First-principles data

crystal, space group, method, remark, magnetic moment [μB/atom]
Ca₂BN₂Cl, "C2/m, #12", DFT (r2SCAN), -, 0.00
ScHS, "P4/nmm, #129", HSEsol, -, 0.00
Ca₂PdPt₂Be, "Pbcm, #57", DFT (r2SCAN), -, 0.00
(C₃N₃Cl₃)(Cl₂)₂, "Cm, #8", r2SCAN+D4, -, 0.00
Na₃GeSe₃, "P2₁/c, #14", r2SCAN+rVV10, -, 0.00
Cu₄FeS₅, "I4̄, #82", DFT-PBE, -, 0.20
Ag₂BeI₄, "I4̄2m, #121", r2SCAN+rVV10, -, 0.00
FeAlF₅, "Immm, #71", r2SCAN+U, -, 0.00
KBa₂CuO₄, "I4/mmm, #139", DFT (r2SCAN), -, 0.00
Sr₂RuO₃Br, "Pmc2₁, #26", r2SCAN+rVV10, the magnetic order is undecided, 0.14
CaIr2P2, I4/mmm, DFT (r2SCAN), -, 0.00
YBeSi, "P6₃/mmc, #194", DFT (r2SCAN), -, 0.00
Na₂CrMoO₄, "R3̄m, #166", r2SCAN+U, -, 0.00
Na₂Ni₂O₄I, "P2/m, #10", DFT (r2SCAN), the magnetic order is undecided, 0.11
Cs₂FeO(AsO₄), "C2/m, #12", r2SCAN+U, -, 0.00
Tl2TiGe3O9, P63/m, r2SCANh, -, 0.00
SrCd₂TeO₆, "P1̄, #2", r2SCAN+rVV10, -, 0.00
CsRe(PO4)2, P-3, DFT (r2SCAN), -, 0.00
MgFe2CrO6, Ima2, DFT (r2SCAN), the magnetic order is undecided, 0.00
Eu2HBr4, R-3m, DFT (r2SCAN), -, 2.00
RbAg₂NbS₄, "C2/m, #12", DFT (r2SCAN), -, 0.00
Rh₅Ir₄B, "P6̄m2, #187", DFT (r2SCAN), -, 0.00
MnPt, "I4₁/amd, #141", DFT (r2SCAN), -, 0.00
Ru₄Ir₃B₃, "P6₃mc, #186", DFT (r2SCAN), -, 0.00
NiF₂, "R3̄m, #166", r2SCAN+rVV10, the magnetic order is undecided, 0.00
Li3AlP2, Ibam, LAK, -, 0.00
Tl2MnSiSe4, I-42m, DFT (r2SCAN), -, 0.00
YInS₂, "R3̄m, #166", r2SCAN+rVV10, -, 0.00
CsAl(OH)₄, "P4/n, #85", DFT-PBE, -, 0.00
La₃DyFe₄O₁₂, "Pm, #6", r2SCAN+U, 4f moments left out, 0.00
RaBa₂Th₃O₉, "P3̄m1, #164", hybrid DFT (HSE06), -, 0.00
YBS₃, "Pna2₁, #33", DFT (r2SCAN), -, 0.00